| Compound | System | Method | Remark | Result |
|---|---|---|---|---|
| unsupported 8-cation-layer Hf0.5Zr0.5O2 (011) slab cleaved from the centrosymmetric orthorhombic Pbcn phase | indices in the a, b, c = 4.9, 5.7, 5.2 Å setting, Hf/Zr alternating plane by plane, after adsorption of 2 H2O per side per 38 Å² cell | r²SCAN+rVV10 | the same calculation in HSE06 missed its lab check; it may have no barrier to the lower form; sensitive to the arrangement of H; only metastable; the k-mesh can miss a band edge | ionisation energy (from the bulk band edge, face with the higher vacuum level) 7.34 eV; ionisation energy (from the bulk band edge, face with the lower vacuum level) 7.23 eV |
| polar o-Hf0.25Zr0.75O2 with 3.12% of the cations replaced by Ba and 1.56% of the O sites left vacant as compensation | 0 GPa, Zr24Hf7BaO63 quasirandom supercell, single configuration, single domain, 1-axis on the long axis, 3-axis on the polarization vector as defined from cubic fluorite | LDA | not checked against measurements | piezoelectric constant d33 -3.6 pm/V; piezoelectric constant d31 -0.5 pm/V; piezoelectric constant d32 -3.7 pm/V; piezoelectric constant d15 -1.9 pm/V; piezoelectric constant d24 7.9 pm/V; piezoelectric constant d33,f of a clamped film (along c) -4.98 pm/V |
| single W adatom on Au(111) with both in-plane lattice constants reduced by 1.5% | - | r²SCAN+rVV10 | the adatom is metastable, as it's lower once it enters or rearranges the surface | energy change on exchange with a surface atom -2.411 eV |
| baddeleyite (zirconium(IV) oxide) | Si_Zr-Si_Zr complex, charge +1, spin 1/2, about C1 symmetry, nucleus: O with 1 O at 2.13 Å and 3 Zr at 2.16 to 2.21 Å, with the most spin | DD-PBE0 on HSE06 geometries | - | isotropic ¹⁷O hyperfine coupling a -73.8 MHz; axial ¹⁷O hyperfine coupling b (A∥ = a + 2b) -93.9 MHz; quadrupole coupling eQVzz/h of ¹⁷O -8.47 MHz; net spin on the atom (in its Voronoi cell) 0.585 electrons |
| normal As–As bond in the vicinity of the In0.5Ga0.5As(001)/Al2O3 interface (In0.5Ga0.5As with As termination) | 1.2 Å into the In0.5Ga0.5As from interface 1, the upper As-terminated (001) face of In0.5Ga0.5As against Al2O3, total charge 0, reaction: among the atoms of As-As + NH3, a step that breaks As-Al, O-Al and N-H and forms As-H | r²SCAN + harmonic transition-state theory | one path at one site in one model; a more direct path may be much lower; the reactants have a lower arrangement; only H's modes are counted; no tunnelling; not checked against measurements | kinetic isotope effect on the forward rate, hydrogen over deuterium (at 125 °C) 5.9; kinetic isotope effect on the forward rate, hydrogen over deuterium (at 400 °C) 2.9 |
| amorphous In-Zn oxide (In:Zn = 1:1) | hydroxyl's O at interstitial H (charge -1; with two electrons trapped on metals) | LAK ΔSCF on r²SCAN geometries | a learned potential made the glass; most sites may ionize in a larger cell; some sites aren't minima in HSE06; most sites include a lasting rearrangement of the glass; most sites are probably less stable than at charge +1 | scatter (1σ) of the core-level O 1s binding-energy shift (over 30 sites) 0.46 eV |
| amorphous InGaZnO_x (In/Ga/Zn molar ratio 1/3/2) | O atom (bonded to 1 In, 1 Ga and 1 Zn at 1.92 to 2.05 Å), undefected host, quenched structure no. 8 | LAK on r²SCAN geometries | such values missed their lab check; a learned potential made the glass | quadrupole coupling C_Q of ¹⁷O 3.32 MHz |
| GaAs(100)-(2×2), ending in As-S pairs | recoil ejection of Ga from the surface, kick along the outward normal to the Ga atom, which has 3 Ga-As and 1 Ga-S bonds to the surface and lies 1.50 Å below the highest atom, 1.28 nm² cell at 0 K, one trajectory after a recoil of 9.38 eV | r²SCAN molecular dynamics | - | magnetic moment within the Ga's atomic spheres (at 94.31 fs) 0.01 μB; magnetic moment within the Ga's atomic spheres (at 111.55 fs) 0.01 μB; magnetic moment within the Ga's atomic spheres (at 130.16 fs) 0.00 μB; magnetic moment within the Ga's atomic spheres (at 150.33 fs) 0.00 μB; magnetic moment within the Ga's atomic spheres (at 172.22 fs) 0.08 μB; magnetic moment within the Ga's atomic spheres (at 195.6 fs) 0.13 μB |